DFT results

[r2SCAN meta-GGA] diffusion of the Ru self-interstitial along the coincidence interface of RuAl(110) with Ti-terminated TiN(111), matched at 13:21 surface cells, rotated by 11.3°, TiN strained by 1.7% and -1.2% (remark: this method missed its lab check; an idealized interface): migration barrier along [001] = 1.10 eV, migration barrier along [11̄0] = 1.10 eV, lowest activation energy for migration along the boundary minus that in the bulk = 1.02 eV, migration barrier in the easiest direction minus the bulk's, plus the segregation energy = -0.53 eV